Simulation summary

## the reaction Ru(dmpd)* → Ru* + dmpd* on Ru(0001), dmpd: 2,4-dimethylpentadienyl
harmonic transition-state theory on optB88-vdW//rev-vdW-DF2 results
remark: the same calculation in rev-vdW-DF2 missed its lab check on barriers; the barrier may be too low, as DFT didn't follow the whole path
log10 kf(200 °C) in s⁻¹: 3.7
log10 kf(300 °C) in s⁻¹: 5.1
log10 kf(400 °C) in s⁻¹: 6.1
log10 kb (s⁻¹ per site, unit coverages) at 300 °C: 3.1